{"compound": "WV4Ti", "space_group": "F-43m", "system": "(001)-plane biaxial strain: -1%", "method": "HSE06", "calculated energy gap [eV]": 0.0}
{"compound": "AlGaScN3", "space_group": "Imm2", "method": "GGA-PBEsol", "bulk modulus [GPa]": 227}
{"compound": "B3 beryllium telluride", "method": "r²SCAN", "unit cell dimension a [Å]": 5.663, "ρ_calc [g/cm³]": 4.997, "average nearest-neighbor distance [Å]": 2.452, "d_min(Te–first shell) [Å]": 2.452, "distance from Te to its farthest first-shell neighbor [Å]": 2.452, "expt.": "a = 5.626 Å (sphalerite, 298 K), density 5.09 g/cm³"}
{"compound": "Ga4Se3S", "space_group": "P63mc", "system": "-1.2% biaxial strain in the (0001) plane", "method": "r2SCAN+D3(BJ)", "strain perpendicular to the (0001) plane [%]": 0.660}
{"compound": "ZrRuZn", "space_group": "P-62m", "method": "HSE12", "calculated energy gap [eV]": 0.0}
{"compound": "GaTaSc", "space_group": "P4/nmm", "method": "TM", "V/N [A^3/atom]": 19}
{"compound": "B2 AlPd", "space_group": "Pm-3m", "method": "HSE06", "calculated energy gap [eV]": 0.0}
{"compound": "ZnPb4SSe4", "space_group": "R3m", "method": "MACE-MPA-0 (machine-learned potential)", "remark": "without LO-TO splitting", "top zone-centre optical mode [1/cm]": 213}